Computed values

2H-tungsten diselenide, I_Se / DD-RSH-CAM / shortest I–W bond length, q = +1: 2.71 Å / I off-site displacement, q = +1: 0.24 Å / shortest I–W bond length, q = 0: 2.74 Å / I off-site displacement, q = 0: 0.28 Å
I substitutional at the S site of freestanding single-layer 2H-WS2 / HSE06 hybrid DFT (remark: such sites, shapes and spins missed their lab check) / nearest-neighbor I–W distance in charge state -1: 2.90 Å / Bader charge of I for the defect in charge state -1: -0.33 e